Simulation summary

compound  space group  system  functional  result
zinc-blende GaN  F-43m, No. 216  -3% biaxial strain in the (110) plane, other dimensions held  rMS-RPBEl  energy relative to the unstrained cell 34.41 meV/atom; mean in-plane stress, positive in tension -16.00 GPa
InGa$_{2}$Al$_{3}$As$_{4}$BiSb  Cm, No. 8  -  HSE06  hole mass (harmonic mean over directions) 0.159 m_e; energy of mixing from InGa2Al3As4Sb2 and InGa2Al3As4Bi2 in the Cm structure 1.447 meV/atom
AlTi$_{2}$InSb$_{4}$  R3m, No. 160  -  SevenNet-0 (machine-learned potential)  shear modulus (Hill average) 4.21 GPa; Young's modulus (Hill average) 12.23 GPa; elastic constant C11 56.32 GPa; elastic constant C12 50.17 GPa; elastic constant C13 34.24 GPa; elastic constant C33 52.42 GPa
SnCdSeO$_{6}$  P312, No. 149  -  HSE06  density 6.179 g/cm³; mean distance to the nearest neighbour 1.886 Å; lattice constant a 5.103 Å; lattice constant c 4.838 Å; mean distance from the Sn site to its 6 nearest neighbours 2.044 Å